First-principles data

BaSrZnAl (space group R3m, No. 160), point defect La_Sr, site fraction 1/7 by DFT-r2SCAN => cell length a 4.504 Å, c-axis length 26.11 Å, average distance from the dopant site to its 6 nearest neighbors 3.186 Å, atomic volume change ΔΩ/Ω0 -1.040 %
Si4Ge3Sn (space group Cmm2) by DFT-r2SCAN => cell length a 7.992 Å, b 8.020 Å, c-axis length 5.668 Å
KPtF₆, (11-20) film, slab thickness of about 7 Å by DFT-PBEsol => cell length a 4.947 Å, b 6.516 Å, ⟨dNN⟩ 2.002 Å, thickness between the outermost atoms 6.643 Å
HfZrO (space group P2₁/c, No. 14), point defect Ti_Zr, site fraction 1/8 by DFT-r2SCAN => cell length a 5.527 Å, b 5.134 Å, c-axis length 6.490 Å, average distance from the dopant site to its 3 nearest neighbors 2.228 Å, atomic volume change ΔΩ/Ω0 -1.419 %
SrSiO3 (space group Pm-3m), Ni substituting for Si, 1 in 8 by DFT-r2SCAN => cell length a 3.701 Å, average distance from the dopant site to its 6 nearest neighbors 2.014 Å, atomic volume change ΔΩ/Ω0 3.578 %
1T-TiS₂, point defect As_Ti, site fraction 1/9 by r2SCAN+D3(BJ) => cell length a 3.426 Å, c-axis length 5.643 Å, average distance from the dopant site to its 6 nearest neighbors 2.426 Å, atomic volume change ΔΩ/Ω0 0.421 %
SrYCuSe₃ (space group Cmcm, No. 63), point defect Mn_Cu, site fraction 1/6 by DFT-r2SCAN => cell length a 4.095 Å, b 13.59 Å, c-axis length 10.63 Å, average distance from the dopant site to its 4 nearest neighbors 2.506 Å, atomic volume change ΔΩ/Ω0 0.586 %
NbGaF₆ (space group P312, No. 149), point defect Mo_Nb, site fraction 1/6 by DFT-PBEsol => cell length a 5.607 Å, c-axis length 5.439 Å, average distance from the dopant site to its 6 nearest neighbors 1.890 Å, atomic volume change ΔΩ/Ω0 -0.590 %
Ca₈Sb₅Te (space group I4̄, No. 82), point defect Sn_Sb (site 1 of 2), site fraction 1/10 by DFT-r2SCAN => cell length a 9.497 Å, c-axis length 9.472 Å, average distance from the dopant site to its 8 nearest neighbors 3.342 Å, atomic volume change ΔΩ/Ω0 0.387 %
Li2O (space group Pnma), Cr substituting for Li (3-fold site), 1 in 32 by DFT-HSE06 => cell length a 5.139 Å, b 3.123 Å, c-axis length 5.829 Å, average distance from the dopant site to its 3 nearest neighbors 2.177 Å, atomic volume change ΔΩ/Ω0 3.417 %
TiSn₃S₈ (space group P3m1, No. 156), point defect P_S (site 6 of 8), site fraction 1/24 by r2SCAN+D3(BJ) => cell length a 3.601 Å, c-axis length 23.69 Å, average distance from the dopant site to its 3 nearest neighbors 2.594 Å, atomic volume change ΔΩ/Ω0 -0.135 %
Hf₃Te (space group P1, No. 1), point defect Se_Te, site fraction 1/8 by DFT-r2SCAN => cell length a 5.556 Å, b 8.380 Å, c-axis length 8.394 Å, average distance from the dopant site to its 9 nearest neighbors 2.837 Å, atomic volume change ΔΩ/Ω0 -1.130 %